Calculated properties

* Nb5B2P (No. 140): r2SCAN meta-GGA small-sphere absorption in water over the 400–700 nm range 12 μm²/μm³, small-sphere absorption in water over the 700–1350 nm range 4.5 μm²/μm³
* BaMg3Ag (No. 11): r2SCAN meta-GGA small-sphere absorption in water over the 400–700 nm range 21 μm²/μm³, small-sphere absorption in water over the 700–1350 nm range 4.2 μm²/μm³
* ZrRh3Al2 (No. 123): r2SCAN meta-GGA small-sphere absorption in water over the 400–700 nm range 16 μm²/μm³, small-sphere absorption in water over the 700–1350 nm range 5.8 μm²/μm³
* YScPd4Ga2 (No. 187): r2SCAN meta-GGA small-sphere absorption in water over the 400–700 nm range 22 μm²/μm³, small-sphere absorption in water over the 700–1350 nm range 5.6 μm²/μm³
* Sc3RhAl2 (P4/mmm): r2SCAN meta-GGA small-sphere absorption in water over the 400–700 nm range 16 μm²/μm³, small-sphere absorption in water over the 700–1350 nm range 4.4 μm²/μm³
* Zr2NiAl8 (P4/mmm): r2SCAN meta-GGA small-sphere absorption in water over the 400–700 nm range 14 μm²/μm³, small-sphere absorption in water over the 700–1350 nm range 6.2 μm²/μm³
* TiNi2Cu (Pmmn): r2SCAN meta-GGA small-sphere absorption in water over the 400–700 nm range 11 μm²/μm³, small-sphere absorption in water over the 700–1350 nm range 4.0 μm²/μm³
* Tb3Ru2Ge3 (No. 63): r2SCAN meta-GGA small-sphere absorption in water over the 400–700 nm range 14 μm²/μm³, small-sphere absorption in water over the 700–1350 nm range 5.5 μm²/μm³